## free-standing θ-Al2O3(001) slab (C2/m) with 2 cation layers, clean slab, indexed to a 11.8 × 2.9 × 5.6 Å bulk cell
r²SCAN+rVV10 results
remark: not checked against measurements; the film left that phase as it relaxed, and what it became depends on the search
⟨d_M–O⟩ for surface μ_2-O: 1.71 Å
mean net Bader charge of surface O coordinated to 2 metal atoms: -1.62 e
⟨d_M–O⟩ for surface μ_3-O: 1.81 Å
mean net Bader charge of surface O coordinated to 3 metal atoms: -1.68 e

## freestanding ZrO2 membrane with (-101) faces and 8 cation layers, derived from the monoclinic P21/c polymorph, 1×2 in-plane supercell, unpassivated
r²SCAN+rVV10 results
remark: not checked against measurements
⟨d_M–O⟩ for surface μ_2-O: 2.00 Å
mean net Bader charge of surface O coordinated to 2 metal atoms: -1.29 e
⟨d_M–O⟩ for surface μ_3-O: 2.11 Å
mean net Bader charge of surface O coordinated to 3 metal atoms: -1.31 e

## substrate-free HfO2 film 5 cation layers thick, cut parallel to the (201) plane of the antipolar Pbca crystal, clean slab, indexed to a 10.0 × 5.2 × 5.0 Å bulk cell
r²SCAN+rVV10 results
remark: not checked against measurements; it may have no barrier to the lower form; only metastable
average metal–oxygen bond distance for O bonded to 2 cations on the side with the higher vacuum level: 2.00 Å
average Bader charge of O bonded to 2 cations at the surface with the higher vacuum level: -1.26 e
average metal–oxygen bond distance for O bonded to 3 cations on the side with the higher vacuum level: 2.11 Å
average Bader charge of O bonded to 3 cations at the surface with the higher vacuum level: -1.30 e

## a free-standing (100) film of 7 cation layers cut from polar orthorhombic (Pca21) Hf0.5Zr0.5O2, polar axis c, Hf and Zr in alternate planes, bare
r²SCAN+rVV10 results
remark: not checked against measurements
⟨M–O⟩ bond length of 2-coordinated O at the negative polar (P⁻) termination: 2.02 Å
average Bader charge of O bonded to 2 cations at the negative polar face: -1.27 e
⟨M–O⟩ bond length of 3-coordinated O at the negative polar (P⁻) termination: 2.08 Å
average Bader charge of O bonded to 3 cations at the negative polar face: -1.31 e
⟨M–O⟩ bond length of 4-coordinated O at the negative polar (P⁻) termination: 2.23 Å
average Bader charge of O bonded to 4 cations at the negative polar face: -1.35 e